According to r2SCAN+rVV10 with HSE06 band edges, the TiO2(101) [I4_1/amd]/BaWO4(101) interface has a valence band offset E_v(TiO2) − E_v(BaWO4) of 0.860 eV and a conduction band offset E_c(TiO2) − E_c(BaWO4) of -1.76 eV.
At the r2SCAN+rVV10 with HSE06 band edges level, the WSe2(0001)/Sr3Ti2O7(001) interface shows a valence band offset E_v(WSe2) − E_v(Sr3Ti2O7) of 0.151 eV and a conduction band offset E_c(WSe2) − E_c(Sr3Ti2O7) of -1.89 eV.
According to r2SCAN+rVV10 with HSE06 band edges, the rhombohedral MoS2(0001)/AlP(110) interface has a valence band offset E_v(MoS2) − E_v(AlP) of 0.609 eV and a conduction band offset E_c(MoS2) − E_c(AlP) of -0.245 eV.
According to r2SCAN+rVV10 with HSE06 band edges, the AlGaAs2(100) [zincblende (110)]/CuGaS2(101) interface has a valence band offset E_v(AlGaAs2) − E_v(CuGaS2) of 0.347 eV and a conduction band offset E_c(AlGaAs2) − E_c(CuGaS2) of -0.0872 eV.